Crystal; Case; Theory; Energy of substitution [eV]
lithium niobite (NbLiO2); Fe_Nb defect, 1/8 substitution; r²SCAN; 3.26